Computed values

| compound | symmetry | system | functional | remark | result | expt. |
|---|---|---|---|---|---|---|
| PtSn | P63/mmc | on the lattice of TiSn | rVV10 | - | calculated band gap Eg 0.00 eV | unstrained PtSn (B8_1, P63/mmc): band gap 0 eV (a metal, no gap) |
| Hf3TiPd2 | P4mm | - | DFT-PBEsol | without LO-TO splitting | highest phonon wavenumber at q = 0 (without LO–TO splitting) 259 cm-1 | - |